[DFT-PBEsol] Cu1 Hf4 Rh1 in P4/mmm, #123, point defect Ag_{Cu}, 1-in-4 replacement: near-Fermi-level density of states (DOS, window half-width ≈ 0.4 eV) = 0.671 states/eV per atom
[mTASK] Mg2 Sn4 Sr1 in P-1, #2, point defect Vac_{Mg}^0, 28 atoms/cell: near-Fermi-level density of states (DOS, window half-width ≈ 0.4 eV) = 0.283 states/eV per atom